Simulation summary

formula & system & method & remark & result \\
\hline
a free-standing (001) film of 3 cation layers cut from polar orthorhombic (Pca21) ZrO2 & polar axis c, 1×2 cell, with 1 × (O²⁻ added on the positive face and O²⁻ taken off on the negative face) per 53 Å² cell & r²SCAN+rVV10 & not checked against measurements; the bare film is only metastable; it may have no barrier to the lower form; only metastable & E(film with charges on its faces) − E(bare film), per charge pair -1.973 eV; ionisation potential shift relative to the clean slab (measured from the bulk valence band maximum, averaged over the two faces) 0.56 eV \\
freestanding (100)-oriented Hf$_{0.5}$Zr$_{0.5}$O$_{2}$ thin film 6 cation layers thick, cut from the ferroelectric orthorhombic Pca2_1 phase & polar c axis, layer-by-layer Hf/Zr ordering, 3 adsorbed H$_{2}$O per face per 26 Å² surface unit cell & LDA on r²SCAN+rVV10 geometries & the same calculation in r2SCAN+rVV10 missed its lab check; the bare film is only metastable & reaction energy per H$_{2}$O taken up by the bare film (negative if exothermic) -1.529 eV \\